First-principles data

At the SevenNet-l3i5 (machine-learned potential) level, Au3 Cd1 P6 (C2) shows an average volume per atom of 20 A^3/atom.
At the PBE+D4 level, Bi1 O4 Sb1 (010) (Cmmm) (11.2 Å thick film) shows a calculated VBM–CBM gap of 0.7 eV.
At the PBE+D3(BJ) level, a freestanding sheet of monoclinic GaTe (C2/m) (2L) shows a cleavage energy of 0.3 J/m2.
According to GLLB-SC, Hf1 Pt1 S2 Se2 (Pm) has a calculated minimum vertical band gap of 1.257 eV.